With DFT (r2SCAN), we obtain for a neutral boron monovacancy (V_B) in YB2C2 (P4/mbm, tetragonal) (40-atom simulation cell) a mean outward NN displacement Δr around the defect of 0.094 Å and a displacement d_max of the most displaced host atom of 0.222 Å. With DFT (PBE), we obtain for a neutral oxygen monovacancy (v_O) (next to 2 Mn and 1 V) in MnVO4 (Pmn21, orthorhombic) (24-atom simulation cell) a mean outward NN displacement Δr around the defect of 0.114 Å and a displacement d_max of the most displaced host atom of 0.217 Å. With DFT (PBE), we obtain for a neutral silver monovacancy (V_Ag) in Ti6AgAu (Fm-3m, cubic) (32-atom simulation cell) a mean outward NN displacement Δr around the defect of -0.045 Å and a displacement d_max of the most displaced host atom of 0.045 Å. With DFT (PBEsol), we obtain for a neutral zinc monovacancy (V_Zn) (site 1 of 3) in Zn3CdSn2O8 (Pm, monoclinic) (28-atom simulation cell) a mean outward NN displacement Δr around the defect of 0.080 Å and a displacement d_max of the most displaced host atom of 1.792 Å. With DFT (PBEsol), we obtain for a neutral silver monovacancy (V_Ag) (next to 8 Ag, 2 Al and 2 Cu) in Ag7Cu6Al (Pm, monoclinic) (28-atom simulation cell) a mean outward NN displacement Δr around the defect of -0.053 Å and a displacement d_max of the most displaced host atom of 0.200 Å. Calculations on a neutral Al vacancy (site 3 of 4) in Ti3Al5 (Pmmm) (32-atom cell) with DFT (PBEsol) yield a mean outward NN displacement Δr around the defect of -0.022 Å and a displacement d_max of the most displaced host atom of 0.075 Å. With DFT (PBEsol), we obtain for neutral phosphorus on the silicon site (P_Si) in Cs2SiAsP (Ima2, orthorhombic) (30-atom simulation cell) a mean outward NN displacement Δr around the defect of 0.019 Å and a displacement d_max of the most displaced host atom of 0.152 Å. With DFT (r2SCAN), we obtain for a neutral Cd vacancy (site 2 of 3) in Cd3Be3S5Se (P3m1) (36-atom cell) a mean outward NN displacement Δr around the defect of -0.187 Å and a displacement d_max of the most displaced host atom of 0.263 Å. Calculations on a neutral O vacancy (6-fold site) in Rb3CuO2 (P21/c) (24-atom cell) with DFT (r2SCAN) yield a mean outward NN displacement Δr around the defect of -0.058 Å and a displacement d_max of the most displaced host atom of 0.196 Å. With DFT (PBE), we obtain for a neutral Nb-on-Y antisite in YNbC2 (R-3m) (28-atom cell) a mean outward NN displacement Δr around the defect of -0.138 Å and a displacement d_max of the most displaced host atom of 0.139 Å. With DFT (PBEsol), we obtain for a neutral O vacancy (next to 4 Zn) in MgZn2O3 (I-4m2) (under -2.4% of biaxial strain in the (001) plane, 30-atom cell) a mean outward NN displacement Δr around the defect of -0.230 Å and a displacement d_max of the most displaced host atom of 0.231 Å. Calculations on neutral tungsten on the selenium site (W_Se) (site 1 of 3) in ordered WS0.5Se1.5 (P3m1, trigonal) (24-atom simulation cell) with rev-vdW-DF2 yield a mean outward NN displacement Δr around the defect of -0.095 Å and a displacement d_max of the most displaced host atom of 0.096 Å. With DFT (PBE), we obtain for a neutral manganese monovacancy (V_Mn) in spinel manganese chromite (28-atom simulation cell) a mean outward NN displacement Δr around the defect of 0.124 Å and a displacement d_max of the most displaced host atom of 0.125 Å. Calculations on a neutral As vacancy in B2AsSb (R3m) (28-atom cell) with DFT (PBE) yield a mean outward NN displacement Δr around the defect of 0.232 Å and a displacement d_max of the most displaced host atom of 0.318 Å. With DFT (PBE), we obtain for a neutral arsenic monovacancy (V_As) (8-fold site) in tungsten diarsenide (WAs2) (C2/m, monoclinic) (36-atom simulation cell) a mean outward NN displacement Δr around the defect of 0.001 Å and a displacement d_max of the most displaced host atom of 0.175 Å. With DFT (PBEsol), we obtain for a neutral In vacancy in La2Ni2In (P4/mbm) (30-atom cell) a mean outward NN displacement Δr around the defect of 0.065 Å and a displacement d_max of the most displaced host atom of 0.314 Å. With DFT (PBEsol), we obtain for a neutral selenium monovacancy (V_Se) in wurtzite zinc(II) selenide (P63mc, hexagonal) (36-atom simulation cell) a mean outward NN displacement Δr around the defect of -0.315 Å and a displacement d_max of the most displaced host atom of 0.742 Å. Calculations on a neutral aluminum monovacancy (V_Al) (next to 6 Al and 8 Ru) in Ru5CuAl6 (Cmmm, orthorhombic) (24-atom simulation cell) with DFT (PBEsol) yield a mean outward NN displacement Δr around the defect of -0.030 Å and a displacement d_max of the most displaced host atom of 0.112 Å. With PBE+D3(BJ), we obtain for neutral selenium on the sulfur site (Se_S) in ordered MoS0.5Se1.5 (P3m1, trigonal) (24-atom simulation cell) a mean outward NN displacement Δr around the defect of 0.027 Å and a displacement d_max of the most displaced host atom of 0.027 Å. Calculations on a neutral manganese monovacancy (V_Mn) (4-fold site) in Mn2NiAuSb2 (R3m, rhombohedral) (24-atom simulation cell) with DFT (PBEsol) yield a mean outward NN displacement Δr around the defect of 0.020 Å and a displacement d_max of the most displaced host atom of 0.057 Å. Calculations on a neutral Se vacancy (site 4 of 5) in W4Se5Te3 (Pm) (24-atom cell) with rVV10 yield a mean outward NN displacement Δr around the defect of -0.107 Å and a displacement d_max of the most displaced host atom of 0.185 Å. With DFT (PBE), we obtain for a neutral C vacancy in MgPbC2N4 (C2/m) (32-atom cell) a mean outward NN displacement Δr around the defect of -0.663 Å and a displacement d_max of the most displaced host atom of 0.791 Å. Calculations on a neutral calcium monovacancy (V_Ca) in CaIn2 (P63/mmc, hexagonal) (36-atom simulation cell) with DFT (PBEsol) yield a mean outward NN displacement Δr around the defect of -0.065 Å and a displacement d_max of the most displaced host atom of 0.132 Å. With DFT (PBE), we obtain for a neutral Zr vacancy (site 3 of 3) in HfZr3O8 (P1) (36-atom cell) a mean outward NN displacement Δr around the defect of 0.205 Å and a displacement d_max of the most displaced host atom of 0.620 Å. Calculations on a neutral zirconium monovacancy (V_Zr) in Mg2ZrO4 (Imma, orthorhombic) (28-atom simulation cell) with DFT (PBEsol) yield a mean outward NN displacement Δr around the defect of 0.204 Å and a displacement d_max of the most displaced host atom of 0.254 Å. With DFT (r2SCAN), we obtain for a neutral Mo vacancy (site 3 of 4) in TiMo2SiC4 (P3m1) (48-atom cell) a mean outward NN displacement Δr around the defect of 0.245 Å and a displacement d_max of the most displaced host atom of 0.310 Å. With DFT (PBE), we obtain for neutral yttrium on the nickel site (Y_Ni) (6-fold site) in CaCu5-type YNi5 (36-atom simulation cell) a mean outward NN displacement Δr around the defect of 0.142 Å and a displacement d_max of the most displaced host atom of 0.221 Å. Calculations on a neutral Ti vacancy in TiCoNiSi6 (P3m1) (36-atom cell) with DFT (PBE) yield a mean outward NN displacement Δr around the defect of -0.055 Å and a displacement d_max of the most displaced host atom of 0.070 Å. With DFT (PBEsol), we obtain for neutral gold on the aluminum site (Au_Al) in Li2AuAlAs2 (R3m, rhombohedral) (24-atom simulation cell) a mean outward NN displacement Δr around the defect of 0.067 Å and a displacement d_max of the most displaced host atom of 0.240 Å. With DFT (PBEsol), we obtain for a neutral Te vacancy (next to 2 Ag, 3 Ta and 7 Te) in LiAgTa2Te6 (C2/m) (30-atom cell) a mean outward NN displacement Δr around the defect of -0.290 Å and a displacement d_max of the most displaced host atom of 1.374 Å. With DFT (PBEsol), we obtain for a neutral silicon monovacancy (V_Si) in ordered Si0.5Ge0.5 (Cmc21, orthorhombic) ((10-10)-oriented, in-plane biaxial strain of +2.4%, supercell size 32 atoms) a mean outward NN displacement Δr around the defect of -0.214 Å and a displacement d_max of the most displaced host atom of 0.322 Å. Calculations on neutral sulfur on the copper site (S_Cu) (10-fold site) in KCu3S2 (C2/m, monoclinic) (36-atom simulation cell) with DFT (PBEsol) yield a mean outward NN displacement Δr around the defect of 0.107 Å and a displacement d_max of the most displaced host atom of 1.661 Å.